First-principles data

Y3MgRhIr2Sn2 (space group Amm2) by DFT (r2SCAN) => 44 component of the elastic stiffness tensor in Voigt notation 36.6 GPa, 55 component of the elastic stiffness tensor in Voigt notation 48.1 GPa, 66 component of the elastic stiffness tensor in Voigt notation 59.8 GPa
rhombohedral As3GeTe4Y8 (space group R-3m, No. 166) by r²SCAN+rVV10 => 11 component of the elastic stiffness tensor in Voigt notation 135 GPa, 12 component of the elastic stiffness tensor in Voigt notation 35.6 GPa, 13 component of the elastic stiffness tensor in Voigt notation 50.5 GPa, 33 component of the elastic stiffness tensor in Voigt notation 116 GPa, 44 component of the elastic stiffness tensor in Voigt notation 61.6 GPa, 14 component of the elastic stiffness tensor in Voigt notation -20.9 GPa
monoclinic MnNbS5 (space group P2_1/m, No. 11) by r²SCAN+rVV10 => 46 component of the elastic stiffness tensor in Voigt notation -12.9 GPa
Ra2B2O5 (space group P-1) by DFT (r2SCAN) => 11 component of the elastic stiffness tensor in Voigt notation 98.2 GPa, 12 component of the elastic stiffness tensor in Voigt notation 50.2 GPa, 13 component of the elastic stiffness tensor in Voigt notation 62.4 GPa, 22 component of the elastic stiffness tensor in Voigt notation 55.2 GPa, 23 component of the elastic stiffness tensor in Voigt notation 41.1 GPa, 33 component of the elastic stiffness tensor in Voigt notation 93.7 GPa
triclinic La3O24Y13 (space group P1, No. 1) by DFT (r2SCAN) => 24 component of the elastic stiffness tensor in Voigt notation 0.2 GPa, 25 component of the elastic stiffness tensor in Voigt notation -0.1 GPa, 26 component of the elastic stiffness tensor in Voigt notation -9.7 GPa, 34 component of the elastic stiffness tensor in Voigt notation 0.0 GPa, 35 component of the elastic stiffness tensor in Voigt notation 0.3 GPa, 36 component of the elastic stiffness tensor in Voigt notation 9.6 GPa
CrV4S8 (space group P63/mmc) by DFT (r2SCAN) => 11 component of the elastic stiffness tensor in Voigt notation 169 GPa, 12 component of the elastic stiffness tensor in Voigt notation 20.9 GPa, 13 component of the elastic stiffness tensor in Voigt notation 24.2 GPa, 33 component of the elastic stiffness tensor in Voigt notation 121 GPa, 44 component of the elastic stiffness tensor in Voigt notation 55.0 GPa
monoclinic GePbS3 (space group P2_1/c, No. 14) by r²SCAN+rVV10 => 46 component of the elastic stiffness tensor in Voigt notation -1.7 GPa
hexagonal O3W (space group P6/mmm, No. 191) by DFT (r2SCAN) => 11 component of the elastic stiffness tensor in Voigt notation 406 GPa, 12 component of the elastic stiffness tensor in Voigt notation 96.3 GPa, 13 component of the elastic stiffness tensor in Voigt notation 35.6 GPa, 33 component of the elastic stiffness tensor in Voigt notation 614 GPa, 44 component of the elastic stiffness tensor in Voigt notation 64.8 GPa
rhombohedral La2RhZn16 (space group R3m, No. 160) by DFT (r2SCAN) => 11 component of the elastic stiffness tensor in Voigt notation 156 GPa, 12 component of the elastic stiffness tensor in Voigt notation 63.4 GPa, 13 component of the elastic stiffness tensor in Voigt notation 55.8 GPa, 33 component of the elastic stiffness tensor in Voigt notation 150 GPa, 44 component of the elastic stiffness tensor in Voigt notation 42.0 GPa, 14 component of the elastic stiffness tensor in Voigt notation -2.3 GPa
triclinic La3O12Y5 (space group P1, No. 1) by DFT (r2SCAN) => 11 component of the elastic stiffness tensor in Voigt notation 208 GPa, 12 component of the elastic stiffness tensor in Voigt notation 96.3 GPa, 13 component of the elastic stiffness tensor in Voigt notation 95.8 GPa, 22 component of the elastic stiffness tensor in Voigt notation 207 GPa, 23 component of the elastic stiffness tensor in Voigt notation 98.6 GPa, 33 component of the elastic stiffness tensor in Voigt notation 212 GPa
monoclinic CGeMn2Sc2Si (space group Cm, No. 8) by DFT (r2SCAN) => 46 component of the elastic stiffness tensor in Voigt notation 4.2 GPa
Y8Ge3PTe4 (space group R-3m) by r²SCAN+rVV10 => 11 component of the elastic stiffness tensor in Voigt notation 131 GPa, 12 component of the elastic stiffness tensor in Voigt notation 34.2 GPa, 13 component of the elastic stiffness tensor in Voigt notation 45.3 GPa, 33 component of the elastic stiffness tensor in Voigt notation 117 GPa, 44 component of the elastic stiffness tensor in Voigt notation 57.7 GPa, 14 component of the elastic stiffness tensor in Voigt notation -17.7 GPa